{"formula": "perovskite SmRhO₃", "xc": "r²SCAN", "electron density-of-states effective mass [m₀]": 7.2, "conduction band effective density of states Nc at 300 K [cm⁻³]": 4.8e+20, "gap to the next-higher conduction band [eV]": 0.00, "effective mass of holes [m₀]": 2.2, "mh* (DOS) [m₀]": 2.2, "effective density of states at the valence band edge at 300 K [cm⁻³]": 8.1e+19}
{"formula": "rutile MgF₂", "sg": "P4₂/mnm", "xc": "r²SCAN", "electron density-of-states effective mass [m₀]": 0.54, "conduction band effective density of states Nc at 300 K [cm⁻³]": 9.9e+18, "gap to the next-higher conduction band [eV]": 5.00, "effective mass of holes [m₀]": 3.3, "mh* (DOS) [m₀]": 3.1, "effective density of states at the valence band edge at 300 K [cm⁻³]": 1.4e+20}
{"formula": "Rb₃NpTi₂O₈", "sg": "P-3m1", "xc": "r²SCAN", "electron density-of-states effective mass [m₀]": 4.3, "conduction band effective density of states Nc at 300 K [cm⁻³]": 2.3e+20, "energy of the next same-spin conduction band above the lowest conduction band [eV]": 0.00, "separation between Ec↑ and Ec↓ [eV]": 0.62, "effective mass of holes [m₀]": 2.9, "mh* (DOS) [m₀]": 2.8}
{"formula": "Sr₂ZnRhO₆", "sg": "R-3", "xc": "r²SCAN", "electron density-of-states effective mass [m₀]": 2.2, "conduction band effective density of states Nc at 300 K [cm⁻³]": 8e+19, "energy of the next same-spin conduction band above the lowest conduction band [eV]": 0.27, "effective mass of holes [m₀]": 2.3, "mh* (DOS) [m₀]": 3.2, "effective density of states at the valence band edge at 300 K [cm⁻³]": 1.4e+20}
{"formula": "TlBaIO6", "sg": "P-31c", "xc": "r²SCAN", "electron density-of-states effective mass [m₀]": 0.49, "conduction band effective density of states Nc at 300 K [cm⁻³]": 8.7e+18, "gap to the next-higher conduction band [eV]": 0.53, "effective mass of holes [m₀]": 10, "mh* (DOS) [m₀]": 13, "effective density of states at the valence band edge at 300 K [cm⁻³]": 1.2e+21}
{"formula": "K₃TcO₂(CN)₄", "sg": "P-1", "xc": "r²SCAN", "electron density-of-states effective mass [m₀]": 16, "conduction band effective density of states Nc at 300 K [cm⁻³]": 1.6e+21, "gap to the next-higher conduction band [eV]": 0.00, "effective mass of holes [m₀]": 27, "mh* (DOS) [m₀]": 19, "effective density of states at the valence band edge at 300 K [cm⁻³]": 2.1e+21}
{"formula": "NaBeCrSe₃", "sg": "Cmcm", "xc": "r²SCAN", "electron density-of-states effective mass [m₀]": 3.7, "conduction band effective density of states Nc at 300 K [cm⁻³]": 1.8e+20, "energy of the next same-spin conduction band above the lowest conduction band [eV]": 0.42, "effective mass of holes [m₀]": 0.64, "mh* (DOS) [m₀]": 2.5, "effective density of states at the valence band edge at 300 K [cm⁻³]": 9.8e+19}
{"formula": "Cs₂La₂Te₃S", "sg": "P3m1", "xc": "r2SCAN+rVV10", "electron density-of-states effective mass [m₀]": 1.5, "conduction band effective density of states Nc at 300 K [cm⁻³]": 4.4e+19, "gap to the next-higher conduction band [eV]": 0.23, "effective mass of holes [m₀]": 1.0, "mh* (DOS) [m₀]": 2.2, "effective density of states at the valence band edge at 300 K [cm⁻³]": 8.2e+19}